Simulation summary

Within HSE06 (partly with r²SCAN force constants) + T-matrix and Boltzmann transport, O replacing P in ZB InP (neutral charge state, 1 unpaired electron, defect concentration 1 × 10²⁰ cm⁻³) (remark: the same calculation in r2SCAN missed its lab check; leaves out scattering by the defect's spin or reorientation) is found to have a κ_ph at 300 K for a 20 nm phonon-boundary scattering length of 4.58 W/m·K, a κ_ph at 300 K for a 100 nm phonon-boundary scattering length of 11.8 W/m·K and a κ_ph at 300 K for a 1000 nm phonon-boundary scattering length of 28.0 W/m·K.
Within a mean-field microkinetic model on r²SCAN+rVV10//rev-vdW-DF2 (worse than guessing on published processes), thermal ALD of TiAl on Al-terminated γ-TiAl(110) from TiI4, then AlH3(N(CH3)3) (doses: 10 Pa for 2 s then 100 Pa for 10 s, with 5 s purges) (remark: this model missed its lab check; some by-products' volatility is assumed; the slab's lower magnetic state isn't used; growth, off the film's composition; the co-reactant alone keeps depositing its own metal; the outcome rests on a by-product's vapour pressure, which is very unsure) is found to have a net Al GPC at 200 °C of 1.1 atoms/nm² and a net Ti GPC at 200 °C of 0.20 atoms/nm².
Within r²SCAN on r²SCAN+rVV10 geometries, a C atom (in CH4InO; bonded to 3 H and In) of the adsorbed product of the step O-InMe2* + H2O → O-InMe(OH)* + CH4 (earlier: InMe3 binds at O-H and loses Me as CH4) on hydroxylated α-cristobalite SiO2(101) (single silanols, 4.9 OH/nm²) (surface coverage 0.61 nm⁻²) (remark: the product may have lower forms) is found to have an initial-state Bader charge of C (no core hole) of -0.33 e, a Bader charge of C with the core hole (hole charge included) of -1.18 e and a Bader electrons gained by the adsorbate upon core-hole creation (overestimates the charge transfer) of 0.15.
the N_O defect in amorphous InGaZnO4 (average over sites) was studied in HSE06 (relaxed in HSE06) (remark: a learned potential made the glass; not checked against measurements, and a related check on crystals missed; the RPA puts such levels lower in energy), where its (+1/-1) CTL below the CBM equals 0.96 eV.
Within CCSD(T)//ωB97X-D3(BJ), the gas-phase reaction e + SnOBr → SnBr + O⁺ + 2e (remark: not checked against measurements) is found to have a 0 K thermochemical limit for the reaction of 16.83 eV.
A surface Al atom (bonded to 3 O, and to Cl of the adsorbate; 0.5 Å above the adsorbate-free surface's top heavy atom) beside reacted Si2Cl6 (split into Cl5Si2 (on Al and O) and Cl (on Al)) on clean (0001) face of Al2O3 in the alpha phase (surface coverage 0.73 nm⁻²) was studied in r²SCAN on r²SCAN+rVV10 geometries (remark: other products may be lower), where its initial-state Bader charge of Al (no core hole) equals 2.46 e and its Bader charge of Al with the core hole (hole charge included) equals 2.88 e.
Within ωB97X-D3(BJ), the TaF5···(CH3)2NNH2 reactant complex on the gas-phase protonolysis pathway to Ta(CH3N(CH3)NH)F4 + HF (singlet spin state) is found to have a Ta-F bond length (bond that breaks during the reaction) of 1.90 angstrom, a Mayer bond order (MBO) of the Ta–F bond cleaved during the reaction of 0.95, a H-N bond length (bond that breaks during the reaction) of 1.02 angstrom, a Mayer bond order (MBO) of the H–N bond cleaved during the reaction of 0.97, a Ta–N distance (bond formed in the reaction) of 2.34 angstrom and a bond order (Mayer) of the Ta–N bond formed on going from reactants to products of 0.48.
Within r²SCAN, Ge (Fd-3m) ([110] tensile deformation with full transverse and shear relaxation) is found to have an interatomic distance for the most elongated Ge–Ge neighbor pair under 0% tensile strain of 2.460 angstrom, an interatomic distance for the most elongated Ge–Ge neighbor pair under 1% tensile strain of 2.470 angstrom, an interatomic distance for the most elongated Ge–Ge neighbor pair under 2.5% tensile strain of 2.484 angstrom, an interatomic distance for the most elongated Ge–Ge neighbor pair under 5% tensile strain of 2.510 angstrom, an interatomic distance for the most elongated Ge–Ge neighbor pair under 7.5% tensile strain of 2.537 angstrom and an interatomic distance for the most elongated Ge–Ge neighbor pair under 10% tensile strain of 2.564 angstrom.
the gas-phase dissociative ionization e⁻ + Ru(allyl)Br(CO)3 → Ru(allyl)Br(CO)2 + CO⁺ + 2 e⁻ was studied in r²SCAN-D4//ωB97X-D3(BJ) (remark: not checked against measurements), where its 0 K thermochemical limit for the reaction equals 15.41 eV.
C2 adspecies on the Si termination of tetragonal WSi2(112) was studied in rev-vdW-DF2, where its total net Bader charge summed over the adsorbate atoms equals -2.41 e, its work function change upon adsorption at one adsorbate per 1.24 nm² equals 0.00 eV and its highest harmonic vibrational frequency of the adsorbate equals 1248 cm^-1.
Co replacing Si in 4H-SiC (4H polytype, charge -2, spin 3/2, on the hexagonal site of Si, about C3v symmetry, nucleus: C with 4 Si at 1.87 to 1.91 Å, 4.78 Å from the atom with the most spin, mean of 3 alike) was studied in HSE, where its principal ¹³C hyperfine coupling constant of smallest magnitude equals 1.22 MHz, its ¹³C hyperfine tensor eigenvalue with the second-largest absolute value equals 1.23 MHz, its ¹³C hyperfine tensor eigenvalue with the largest absolute value equals 1.94 MHz and its core polarisation term of the ¹³C isotropic HFCC equals -0.04 MHz.
A Zn atom (bonded to 5 O; 3.42 Å from the defect) at an O vacancy (charge 0; the missing O was bonded to 2 In and 2 Zn; nearest metals Zn at 2.1 Å, In at 2.3 Å, Zn at 2.3 Å, In at 2.5 Å and Zn at 2.9 Å) in In-Ga-Zn oxide (amorphous, 5:1:6 metal atomic ratio) was studied in LAK on r²SCAN geometries (remark: such values missed their lab check; a learned potential made the glass; it may ionize in a larger cell), where its ⁶⁷Zn NMR quadrupolar coupling parameter C_Q equals -18.4 MHz.
Re replacing Ga in beta-Ga2O3 (C2/m) (4i Wyckoff site, 6 O neighbours, mean distance 2.00 Å, most favourable growth conditions, Δμ_Re = 0 eV and Δμ_Ga = -1.52 eV relative to the elemental phases) was studied in r²SCAN with HSE06 band edges (remark: not checked against measurements), where its formation energy (charge +2, Fermi level at VBM) equals -3.84 eV, its formation energy (charge +1, Fermi level at VBM) equals -2.03 eV and its formation energy with the Fermi level at midgap equals 0.07 eV.
Within PBE0-D3(BJ)/SMD//B3LYP-D4, the aqueous cleavage of the Hf-O bond of Hf(OH)3-OHf(OH)3 (a cluster model of HfO2) by HF2⁻ (1 further explicit water, etchant at 1 mol/L, a path on which the metal first binds the new group) (remark: this method missed its lab check; includes the metal's uptake of water; the metal may hold too few waters; with so few waters the separated reactants lie too high, so the etchant seems too reactive; forms with a further bridge, which can be much lower, were left out) is found to have a Gibbs free energy of the reactant complex relative to the separated reactants at 25 °C of -4.3 kJ mol⁻¹, a free-energy difference at 25 °C (first intermediate, with the bond intact and a non-water entering group attached to the metal, minus separated reactants) of -59.7 kJ mol⁻¹, a ΔG of TS2 vs. separated reactants (Hf–F formation, 25 °C) of -36.6 kJ mol⁻¹, a relative Gibbs energy ΔG of INT2 (bond uncleaved, incoming non-water group bound to the metal, 25 °C, separated reactants as zero) of -109.9 kJ mol⁻¹, a Gibbs energy ΔG of transition state 3 (hydrogen transfer step) with respect to infinitely separated reactants at 25 °C of -62.4 kJ mol⁻¹ and a Gibbs energy ΔG at 25 °C of the third intermediate referenced to the separated reactants (uncleaved bond, new ligand other than water at the metal centre) of -116.2 kJ mol⁻¹.
Within LAK ΔSCF on r²SCAN geometries, an O atom (neighbours Ga at 1.92 Å (which has 5 O), In at 2.02 Å (5 O), In at 2.03 Å (6 O); 3.75 Å from the defect) at an O vacancy (charge 0; the missing O was bonded to 2 In, 1 Ga and 1 Zn; nearest metals Zn at 1.4 Å, In at 2.3 Å, In at 2.4 Å, Ga at 2.4 Å and Zn at 3.5 Å) in In-Ga-Zn oxide (amorphous, 2:1:1 metal atomic ratio) (remark: not checked against measurements; a learned potential made the glass; it may ionize in a larger cell) is found to have an O 1s BE shift vs. mean O BE of the defect-free film of -0.49 eV.
A substitutional Ag impurity in diamond cubic Si (total magnetic moment 2 μB for q = +1 and 1 μB for q = 0) was studied in HISS (remark: the spin is unsure; such values missed their lab check), where its emission linewidth at 0 K for electron capture by the +1 charge state equals 0.10 eV and its FWHM at 0 K of the luminescence from hole capture by a centre of charge 0 equals 0.10 eV.
Interstitial H paired with interstitial N in Mo (Im-3m) (108 atoms in the defect-free supercell) was studied in r²SCAN (remark: not checked against measurements; the interaction reaches far, so further shells and periodic images may matter), where its binding energy E_b in the most energetically favorable arrangement identified (positive values indicate attraction) equals 0.094 eV.
Within ωB97X-D3(BJ), the Al(CH3)2 + SiCl4 abstraction channel of the gas-phase Al(CH3)2Cl + SiCl3 reaction is found to have a reaction entropy change ΔS at 298 K and a pressure of 1 bar of -26.7 J/(mol K) and a reaction zero-point energy change ΔE_ZPE of -1.0 kJ mol⁻¹.
Within r²SCAN+rVV10, the ligand transfer F* + SiCl2(CH3)2 → Cl* + SiFCl(CH3)2, which hands Cl to a top Zr atom (originally bonded to 5 F and 3 O) on m-ZrO2(-111) fluorinated to 18.0 F per nm² (lateral cell area of 1.33 nm²) (remark: this method missed its lab check on barriers; the starting site has a lower form; the surface is metastable, as it has a lower form) is found to have an E_a from the adsorbed state of 1.09 eV, an E_TS − E_separated reactants of 0.54 eV and an energy barrier of the back reaction from the adsorbed products of 1.03 eV.
a 2-atom Ru cluster on a free monolayer of MoS2, with one top S in 16 missing (lowest form found, unreacted with the surface) was studied in HSE06+D3(BJ)//r²SCAN+rVV10 (remark: the same calculation in r2SCAN+rVV10 missed its lab check; the program warned about an electronic state), where its per-atom atomization energy of the supported cluster, to free atoms and the bare surface equals 4.09 eV.
Within r²SCAN+rVV10//rev-vdW-DF2, CH3C(CH2)OH* dissociation to CH3C(CH)OH* + H* over the Ru/Si-terminated CsCl-type RuSi(110) slab (remark: not checked against measurements) is found to have a reaction energy relative to isolated adsorbed species, without coadsorbate interactions of 0.30 eV.
A C atom (in CH3Ga; bonded to 3 H and Ga) of reacted GaMe3 (split into CH3Ga (on Ni and Si) and 2 × CH3 (on Si)) on bare NiSi(010), in the setting Pnma, whose b is the shortest axis (coverage 0.89 per nm²) was studied in RPBE ΔSCF on r²SCAN+rVV10 geometries (remark: its lab check passed, but had no case like this; the thin slab distorts; the surface is metastable, as it has a lower form; other products may be lower), where its binding energy of the C 1s photoemission line (zero at the Fermi level, calibrated using one measured line) equals 283.60 eV.
The reaction SnCl4(g) → SnCl3* + Cl* (dissociative adsorption; SnCl3 goes to the Ge atom and Cl to the Si atom) at the two atoms of one dimer (bare Si and bare Ge) on H/Si(001)-(2×1), H-covered everywhere but the reaction site (2.36 nm² slab cell) was studied in HSE06-D3(BJ)//r²SCAN+rVV10 (remark: not checked against measurements), where its reaction energy ΔE, separated reactants → product equals -3.43 eV.
An O atom (bonded to 1 In and 3 Ga; 2.67 Å from the defect) at an O vacancy holding one H (charge -1; as H on metal; the missing O was bonded to 1 In and 2 Ga; nearest metals Ga at 1.9 Å, In at 2.0 Å, Ga at 2.4 Å, Ga at 3.4 Å and Ga at 3.6 Å) in amorphous oxide of In and Ga in the atomic ratio 1:5 was studied in r²SCAN (remark: such values missed their lab check; a learned potential made the glass; metals trap two of the electrons, and in HSE06 such forms are almost never as stable as charge +1; the sign means little, as η is near 1), where its ¹⁷O QCC (C_Q) equals 2.95 MHz and its EFG tensor asymmetry equals 0.94.